Computed values

With r²SCAN, we obtain for a (131)-oriented surface of Ti5TaC5 in Cm a surface formation energy of 2.05 J m-2.
With r2SCAN+rVV10, we obtain for a (0001)-oriented surface of LiGdTe2 in R-3m (remark: may be polar) a surface formation energy of 0.80 J m-2.